DFT results

monoclinic lanthanum dititanate by DFT (PBEsol) → static ε_r 56.7; vs observed: static permittivity = 47 (ceramic, at 7.8 GHz)
C4H9NO2Se in P-1, at 1.5 GPa by PET-OMat-S+D3(BJ) (machine-learned potential) → atomic volume 8.3 Å^3/atom
trigonal Zr₄S₅Se₂Te in P3m1, No. 156 by rev-vdW-DF2 → atomic volume 23.9 Å^3/atom
In2PAs in Pm, +0.5% biaxial strain in the (100) plane by DFT (PBEsol) → atomic volume 26.9 Å^3/atom
rhombohedral NiCu₃Al₃ in R3m, No. 160 by AM05 (remark: doubtful: it includes the strain energy of another functional's geometry) → E_form -0.18 eV/atom
MgCr3VSe8 in R3m by DFT (r2SCAN) → total magnetic moment per atom 0.69 μB per atom
monoclinic TiH₄ in C2/c, No. 15, at 2 GPa by rev-vdW-DF2 → atomic volume 6.3 Å^3/atom
monoclinic ordered Ta₀.₅Nb₀.₅Ir₅ in C2/m, No. 12 by DFT (r2SCAN) → θ_D from the mean sound velocity 433.1 K
cubic Rb₂LiNiF₆ in Fm3̄m, No. 225, NM calculation by DFT (r2SCAN) (remark: doubtful: it includes the strain energy of another functional's geometry) → energy with respect to the ferromagnetically initialized state 520.5 meV per Ni atom
orthorhombic MoPt₂ in Immm, No. 71 by optB88-vdW → N(E) within ~0.2 eV of E_F 0.622 states/eV per atom, avg. Fermi velocity v_F 5.294 10⁵ m/s
cubic Mn₃Se₄ in Fd3̄m, No. 227, constrained to the Ni₃Se₄ lattice by hybrid DFT (HSE06) → N(E) within ~0.4 eV of E_F 0.039 states/eV per atom, spin polarization near the Fermi level 44.40 %, largest on-site spin moment 4.114 μB
Co2BiSbO6 in R-3, spins ferromagnetic by DFT (r2SCAN) → atomic volume 13.1 Å^3/atom